TiAl(110) (γ phase, Al termination) with In on one top-plane Al site (indices given with respect to the four-atom unit cell) was studied in RPBE on rescaled rev-vdW-DF2 geometries (remark: the same calculation in rev-vdW-DF2 missed its lab check on pure metals), where its formation energy of substitutional In at the Al site relative to InH<sub>3</sub>(g) − 3/2 H<sub>2</sub>(g) and Al(s) equals -1.80 eV and its impurity segregation energy, E(this site) − E(same site type 5.5 Å deep) equals -0.81 eV.
Within ωB97M-V//ωB97X-D3(BJ), the gas-phase dissociation BCl2(NMe2)⁻ → BCl2 + NMe2⁻ (remark: not checked against measurements; the ion is at best metastable; a dipole-bound anion wouldn't show in this basis) is found to have a 0 K dissociation energy of 4.27 eV.
The reaction SiMe3(NMe2) → SiMe3* + NMe2* (dissociative adsorption) on bare Ge(100), with buckled dimers (p(2×2)) (1.28 nm² cell) was studied in RPBE//r²SCAN+rVV10 (remark: not checked against measurements), where its adsorption energy of the reactant before it reacts (negative values mean binding) equals 0.14 eV and its reaction energy with the separated reactants as the zero of energy, to the product equals -0.02 eV.
Within ωB97M-V//ωB97X-D3(BJ), gaseous SiCl2(NH2)2 (name: diaminodichlorosilane) is found to have a weight of N-centered 2p orbitals in the vertical-ionization hole orbital of 71 %, a weight of Cl-centered 3p orbitals in the vertical-ionization hole orbital of 26 % and a root-mean-square (RMS) radius of the orbital from which the electron is removed in vertical ionization of 2.0 angstrom.
SiCl3CH3 adsorbed on Si-terminated tetragonal MoSi2(112) was studied in r²SCAN+rVV10//rev-vdW-DF2 (remark: the same calculation in rev-vdW-DF2 missed its lab check), where its adsorption energy E<sub>ads</sub> (negative = bound) equals -0.46 eV and its ΔE<sub>f</sub> [CH<sub>4</sub>(g)/SiH<sub>4</sub>(g)/HCl(g)/H<sub>2</sub>(g) reference] equals -2.95 eV.
The reaction O-H* + SiH(NMe2)3 → O-SiH(NMe2)2* + HNMe2 (first ligand exchange) on OH/H-terminated Si(100)-(2×1) (one of each per dimer, all OH on the same side of the dimer row) (in-plane supercell area of 1.18 nm²) was studied in HSE06-D3(BJ)//r²SCAN+rVV10 with a ωB97M-V cluster correction (remark: not checked against measurements), where its ΔE<sub>ads</sub> of the pre-reaction complex (negative when bound) equals -0.81 eV, its overall reaction energy ΔE (isolated reactants → isolated products) equals -1.26 eV, its pre-desorption reaction energy E<sub>rxn</sub> (vs. separated reactants) equals -1.69 eV and its energy cost of releasing the product molecule from the surface into the gas phase equals 0.43 eV.
A surface N atom (bonded to 2 H and Si, and to In of the adsorbate; donating an H bond to N; level with the adsorbate-free surface's top heavy atom) beside the adsorbed product of the step N-H* + InMe3 → N-InMe2* + CH4 on β-Si3N4(0001) with 6.0 NH2 and 6.0 NH per nm² (coverage 0.67 per nm²) was studied in r²SCAN ΔSCF on r²SCAN+rVV10 geometries (remark: its lab check passed, but had no case like this; the product may have lower forms), where its N 1s XPS binding energy referred to the vacuum level of the surface before adsorption and calibrated to a single measured peak equals 402.52 eV, its N 1s core-level shift with respect to the substrate line equals 2.10 eV, its initial-state component of the N 1s binding energy shift with respect to the substrate line equals 1.43 eV and its final-state component of the N 1s CLS (referenced to the substrate line) equals 0.67 eV.
The reaction O-H* + SiH3Me → O-SiH2Me* + H2 (first ligand exchange) on amorphous SiO<sub>2</sub> surface with 4.1 OH groups per square nanometer (in-plane supercell area of 1.45 nm²) was studied in transition-state theory on rev-vdW-DF2//r²SCAN+rVV10 (remark: r2SCAN+rVV10 missed its lab check on barriers; one patch of a glass that a learned potential made), where its log10 of the barrier-crossing rate in s⁻¹ per vacant site from the gas phase at 100 °C and 1 Torr equals -10.9, its log10 of the barrier-crossing rate in s⁻¹ per vacant site from the gas phase at 200 °C and 1 Torr equals -8.4, its log10 of the barrier-crossing rate in s⁻¹ per vacant site from the gas phase at 300 °C and 1 Torr equals -6.7, its log10 of the barrier-crossing rate in s⁻¹ per vacant site from the gas phase at 400 °C and 1 Torr equals -5.5, its log10 of the first-order rate constant in s⁻¹ for barrier crossing from the adsorbed state at 100 °C equals -6.9 and its log10 of the first-order rate constant in s⁻¹ for barrier crossing from the adsorbed state at 200 °C equals -3.1.
the gas-phase reaction ScCl3(CO) → ScCl3 + CO was studied in a collision-limit estimate on PBE0-D3(BJ) (remark: not checked against measurements), where its log10 of the upper limit to the high-pressure-limit rate constant (s⁻¹) at 200 °C equals 9.6, its log10 of the upper limit to the high-pressure-limit rate constant (s⁻¹) at 300 °C equals 10.9 and its log10 of the upper limit to the high-pressure-limit rate constant (s⁻¹) at 400 °C equals 11.8.
the fragmentation of adsorbed Ru(PF<sub>3</sub>)<sub>3</sub> into Ru(PF<sub>3</sub>)<sub>2</sub> and PF<sub>3</sub> adspecies on Al-terminated RuAl(100) was studied in r²SCAN+rVV10//rev-vdW-DF2 (remark: the same calculation in rev-vdW-DF2 missed its lab check; the barrier may be too low, as DFT didn't follow the whole path), where its forward activation barrier from the adsorbed reactant equals 1.58 eV.
Within r2SCAN, an In atom (neighbours O at 2.09, 2.09, 2.13, 2.16 and 2.21 Å; nearest metal Ga at 3.11 Å; 3.81 Å from the defect) at an O vacancy (charge +1; the missing O was bonded to 4 In; nearest metals In at 2.2 Å, In at 2.3 Å, In at 2.3 Å, Ga at 3.3 Å and Ga at 3.6 Å) in amorphous indium gallium oxide with an atomic In:Ga ratio of 1:2 (remark: a learned potential made the glass; it may ionize in a larger cell; this form is never the stable one in HSE06) is found to have an integrated s spin density within the atom's PAW sphere of 0.004 electrons, a p-electron spin moment of the atom within its PAW sphere of 0.000 electrons and a n<sub>d</sub>↑ − n<sub>d</sub>↓ in the atom's PAW sphere of 0.001 electrons.
gaseous RuOBr3 (name: tribromooxoruthenium) was studied in ωB97M-V//ωB97X-D3(BJ) (remark: not checked against measurements), where its VIE equals 9.72 eV, its IE_ad equals 9.54 eV, its EA_v equals 3.70 eV, its adiabatic electron affinity (AEA) equals 4.07 eV and its VDE of the anion equals 4.25 eV.
Within PBEsol + Landauer transport, the 66° (3 -2 5)/(-4 -1 5) asymmetric grain boundary in MnP-type NiSi (remark: the same calculation in r2SCAN missed its lab check on pure metals' clean boundaries; a lower structure may exist; may depend on the cell's size; may not be converged) is found to have a resistance–area product (RA) of 1.81 fΩ m², an electron reflection coefficient R (mean), (3 -2 5) side incidence of 51.9 %, an electron reflection coefficient R (mean), (-4 -1 5) side incidence of 53.4 % and a Landauer conductance divided by cross-sectional area of 0.2913 ×10¹⁵ S/m².
One Ne atom in amorphous Nb2O5 (at one cell's lowest site, centred 2.88 Å from the nearest atom of the undisturbed glass, closest contact Ne to O 2.89 Å) was studied in r²SCAN on r²SCAN+rVV10 geometries (remark: not checked against measurements; a learned potential made the glass), where its ΔE<sub>sol</sub> (free gas → dissolved state, negative if exothermic) equals -0.06 eV.
SiI<sub>4</sub> surface species on a NbSi<sub>2</sub>(10-12) slab with silicon termination was studied in optB88-vdW//rev-vdW-DF2 (remark: the same calculation in rev-vdW-DF2 missed its lab check; some starts fell apart, so it may be short-lived), where its adsorption energy E<sub>ads</sub> (negative = bound) equals -0.99 eV and its energy of formation from HI(g), SiH<sub>4</sub>(g) and H<sub>2</sub>(g) equals -3.72 eV.
initially clean InP(110) after adsorption of 1.4 F atoms per nm² (surface area of 1.47 nm² per cell) was studied in HSE06//r²SCAN+rVV10 (remark: r2SCAN+rVV10 missed its lab check on level shifts), where its valence band edge of the top half of the slab, referenced to the vacuum level equals -6.02 eV and its LUMO level of the upper half of the slab relative to vacuum equals -4.18 eV.